| Crystal | Symmetry | Functional | Computed band gap [eV] |
|---|---|---|---|
| Pd2O2F3 | C2/c | HSE06 | 0.00 |
| Zn3Ni4Ti2 | C2/m | r2SCAN | 0.00 |